First-principles data

At the DFT (PBEsol) level, a substitutional Ru impurity at the W site in orthorhombic Ba2WO5 in #62 (1 out of 4) shows a total magnetization of the cell of 2 μ_B and a maximum spin magnetic moment on a single atom of 0.962 μ_B.

At the DFT (PBEsol) level, a neutral vacancy on the Mn sublattice in cubic HfMn4Al in #216 (cell size N_atoms = 24) (remark: doubtful) shows a total magnetization of the cell of 0.084 μ_B and a maximum spin magnetic moment on a single atom of 0.020 μ_B.

At the DFT (PBEsol) level, a substitutional Cu impurity at the Ge site in orthorhombic perovskite zinc metagermanate (1 out of 8) shows a total magnetization of the cell of 1 μ_B and a maximum spin magnetic moment on a single atom of 0.417 μ_B.

At the SOGGA11-X level, a substitutional Bi impurity at the Ba site in cubic Ba2NbIrO6 in #225 (1 out of 8) (remark: doubtful) shows a total magnetization of the cell of 1 μ_B.

According to DFT (r2SCAN), a substitutional Si impurity at the P site (next to 1 P) in orthorhombic Ba5P4 in #64 (1 out of 16) has a total magnetization of the cell of 1 μ_B and a maximum spin magnetic moment on a single atom of 0.186 μ_B.

According to PBEsol+D3, a substitutional Ge impurity at the P site in trigonal ordered Ba0.5Sr0.5AgP in #164 (1 out of 8) (remark: doubtful: the moment doesn't fit the electron count, so bands are partly filled on this k-mesh) has a total magnetization of the cell of 0.500 μ_B and a maximum spin magnetic moment on a single atom of 0.113 μ_B.

According to DFT (PBEsol), a substitutional Fe impurity at the Zr site in scheelite-type zirconium orthosilicate (1 out of 8) (remark: doubtful: the moment doesn't fit the electron count, so bands are partly filled on this k-mesh) has a total magnetization of the cell of 4.216 μ_B and a maximum spin magnetic moment on a single atom of 3.604 μ_B.

According to DFT (PBEsol), a substitutional Cr impurity at the Si site in thortveitite-type lutetium disilicate (1 out of 6) has a total magnetization of the cell of 2 μ_B.

According to PBEsol+U+SOC, N substituting for O (site 1 of 3) in SmMoO4Cl in C2/m (12.5% N) has a total magnetization of the cell of 10.91 μ_B, a maximum spin magnetic moment on a single atom of 4.868 μ_B and a largest absolute orbital contribution to an atom's magnetic moment of 2.569 μ_B.

According to DFT (r2SCAN), a substitutional Fe impurity at the Ni site (site 1 of 2) in monoclinic Ni3Se4O10Cl2 in #12 (16.7% Fe-doped) (remark: not the ground state) has a total magnetization of the cell of 14 μ_B and a maximum spin magnetic moment on a single atom of 3.574 μ_B.

According to WC, Ta substituting for Hf in HfZrO4 in P-4m2 (under +1.2% of biaxial strain in the (001) plane, 25% Ta) (remark: doubtful: the moment doesn't fit the electron count, so bands are partly filled on this k-mesh) has a total magnetization of the cell of 0.630 μ_B and a maximum spin magnetic moment on a single atom of 0.233 μ_B.

At the DFT (r2SCAN) level, a substitutional Ag impurity at the Pd site in orthorhombic K2PdF3Cl in #38 (1 out of 4) shows a total magnetization of the cell of 1 μ_B and a maximum spin magnetic moment on a single atom of 0.495 μ_B.

At the AM05 level, hexagonal Mn6Co6WGe5 in #189 (middle dopant pair) (remark: doubtful: the cell, or its vacuum, may be too small for this result) shows a total magnetization of the cell of 25.61 μ_B.

According to r2SCAN+D3(BJ), a substitutional Ta impurity at the Zr site in cubic magnesium fluorozirconate (1 out of 4) has a total magnetization of the cell of 1 μ_B and a maximum spin magnetic moment on a single atom of 0.538 μ_B.

According to DFT (LDA), a substitutional As impurity at the O site (site 1 of 3) in orthorhombic C2A in #46 (10% As-doped) has a total magnetization of the cell of 1 μ_B and a maximum spin magnetic moment on a single atom of 0.297 μ_B.

At the r2SCAN+rVV10 level, a substitutional Mn impurity at the Si site in orthorhombic HfPtSi in #62 (1 out of 8) (remark: doubtful: the moment doesn't fit the electron count, so bands are partly filled on this k-mesh) shows a total magnetization of the cell of 3.155 μ_B and a maximum spin magnetic moment on a single atom of 3.633 μ_B.